We ran r²SCAN+rVV10 on the reaction O-Ta(NMe2)4* + H2 → O-TaH(NMe2)3* + HNMe2 (co-reactant's ligand exchange; following O-H* + Ta(NMe2)5 → O-Ta(NMe2)4* + HNMe2; the grafted Ta is bonded to one O of the surface) on low-cristobalite SiO2(101) carrying 4.9 single (Q³) SiOH groups per 100 Å² (slab area 1.63 nm² per cell) and found that its saddle-point distance R(H···N) of the bond formed in the reaction is 1.40 angstrom, its saddle-point distance R(Ta···H) of the bond formed in the reaction is 2.10 angstrom, its H-H distance at the transition state (a bond that the reaction breaks) is 0.98 Å, its TS bond length of the scissile Ta-N bond is 2.16 angstrom and its lower bound on the imaginary barrier frequency ω‡ is 973 cm-1.